Calculated properties

compound  case  functional  remark  solution energy (taking up hexagonal La2O3 and giving off monoclinic ZrO2) [eV per La]
isolated slab with 6 metal-atom layers built from bulk ferroelectric Pca21 ZrO2 in the (001) orientation  polar axis c, 1×2 cell, with 2 × (OH⁻ added on the positive face and H⁺ added on the negative face), doped with 2 La for Zr and 1 O vacancy per 53 Å² cell, dopants in the outermost cation layer at the polarization's positive face  r2SCAN+rVV10  not checked against measurements  -0.744